compound  symmetry  theory  result
rhombohedral CsRb$_{2}$Ag$_{3}$P$_{2}$  R$\bar{3}$m, #166  r2SCAN+rVV10  electron density of states mass 0.36 m_e; effective density of conduction states at 300 K 5.4e+18 per cm³; distance to the next conduction band 0.52 eV; hole mass 0.91 m_e; hole density of states mass 1.8 m_e; effective density of valence states at 300 K 6.3e+19 per cm³
tetragonal La$_{2}$Ni$_{3}$IrAs$_{4}$  P$\bar{4}$m2, #115  r2SCAN  sizes of spin moments (with spin-orbit coupling, Ir) 0.37 μB; net spin moment (with spin-orbit coupling) 1.15 μB per formula unit
Sr2AgHfS5  Cmc21  r2SCAN  formation energy -1.65 eV per atom
tetragonal CaMg$_{4}$Rh$_{2}$  P4$_{2}$/mnm, #136  r2SCAN  plasma frequency 4.48 eV; rms Fermi velocity 6.71 ×10⁵ m/s; resistivity times mean free path 17.5 ×10⁻¹⁶ Ω m²; lowest plasma frequency 4.42 eV; highest plasma frequency 4.50 eV; resistivity times mean free path along best axis 17.3 ×10⁻¹⁶ Ω m²
trigonal KCdIrCl$_{6}$  P312, #149  r2SCAN+rVV10  shear modulus 9.2 GPa; Young's modulus 24.2 GPa; Poisson ratio 0.32; density 3.80 g/cm³; hydrostatic bulk modulus 19.2 GPa; universal anisotropy index 1.8
orthorhombic CaMgPtGa  Cmc2$_{1}$, #36  r2SCAN  mean Bader charge (Ca) 1.36 e; mean Bader charge (Mg) 1.42 e; mean Bader charge (Pt) -2.32 e; mean Bader charge (Ga) -0.46 e
Ca2LaTi2O7  I4/mmm  r2SCAN+U  nearest neighbours (Ti–O) 1.90 Å; nearest neighbours (Ca–O) 2.23 Å; nearest neighbours (La–O) 2.72 Å
tetragonal ZnInAlTe$_{4}$  I$\bar{4}$, #82  r2SCAN+rVV10  quadrupole coupling size (In) 6.57 MHz; highest NQR line (In) 1.10 MHz; field gradient Vzz (Al) 0.089 ×10²¹ V/m²; field gradient's asymmetry (Al) 0.00; quadrupole coupling size (Al) 0.316 MHz; highest NQR line (Al) 0.095 MHz
monoclinic LaTaN$_{3}$  C2/m, #12  r2SCAN shifted to the HSE06 gap  refractive index at 589 nm (along b) 2.71; refractive index at 589 nm (at 42° from c) 2.76; refractive index at 589 nm (at 25° from a) 3.20
rhombohedral Li$_{3}$Al$_{2}$  R$\bar{3}$m, #166  r2SCAN  interband ε2 (3 eV) 25; interband ε2 (5 eV) 2.9
tetragonal RbReF$_{8}$  P4/nmm, #129  r2SCAN shifted to the HSE06 gap  refractive index at 589 nm (across c) 1.72; refractive index at 589 nm (along c) 1.67
orthorhombic Ag$_{2}$Ti$_{2}$P$_{2}$S$_{11}$  Pnma, #62  HSE06  theoretical band gap 1.59 eV
K2AgSn3S8  R3m  r2SCAN+rVV10  formation energy -0.68 eV per atom
Sc3GaO  Pm-3m  r2SCAN  unscreened plasma energy of free electrons 3.64 eV; lowest plasmon 9.31 eV; interband onset 0.47 eV; plasmonic quality −ε1/ε2 at 633 nm 0.03; sunlight absorbed by an opaque piece 48 %; daylight through a 10 nm film 21 %
ScPdZn4  F-43m  r2SCAN  colour CIELAB (L*) 81; colour CIELAB (a*) 8; colour CIELAB (b*) 14; colour CIELAB (C*) 17
rhombohedral MgMnSc$_{2}$O$_{6}$  R$\bar{3}$, #148  r2SCAN+U  formation energy -3.08 eV per atom
Er2CrS4  Pca21  r2SCAN  electrons per atom (filled shells, Er 5d) 1.8; electrons per atom (filled shells, Cr 3d) 4.7; band centre from the valence band top (filled shells, Cr 3d) -2.09 eV; electrons per atom (filled shells, S 3p) 4.8; band centre from the valence band top (filled shells, S 3p) -3.86 eV
cubic Ti$_{2}$RuRh  Fm$\bar{3}$m, #225  r2SCAN  wavelength (dip in reflectance) 660 nm; reflectance (dip in reflectance) 48 %
tetragonal FrTl$_{2}$NbS$_{4}$  I$\bar{4}$2m, #121  r2SCAN+rVV10  quadrupole coupling size (Nb) 27.8 MHz; highest NQR line (Nb) 4.63 MHz; field gradient Vzz (S) -2.42 ×10²¹ V/m²; field gradient's asymmetry (S) 0.92; quadrupole coupling size (S) 4.05 MHz; highest NQR line (S) 2.30 MHz
Ca3Ni4In2  C2/m  r2SCAN  volume 20.4 Å³ per atom
tetragonal Pt$_{7}$InAs$_{2}$  I4/mmm, #139  r2SCAN  shear modulus 58.4 GPa; Young's modulus 160 GPa; Poisson ratio 0.37; density 16.3 g/cm³; hydrostatic bulk modulus 197 GPa; universal anisotropy index 0.84
monoclinic Sc$_{2}$Co$_{2}$Sn  C2/c, #15  r2SCAN  sizes of spin moments (with spin-orbit coupling, Co) 1.23 μB
trigonal Y$_{3}$RhAg$_{2}$  P$\bar{3}$m1, #164  r2SCAN  nearest neighbours (Y–Rh) 3.03 Å; nearest neighbours (Y–Ag) 3.04 Å
BaAg2GeSe4  I222  r2SCAN+rVV10  elastic constant (C11) 96.5 GPa; elastic constant (C12) 44.5 GPa; elastic constant (C13) 31.6 GPa; elastic constant (C22) 51.2 GPa; elastic constant (C23) 24.9 GPa; elastic constant (C33) 49.0 GPa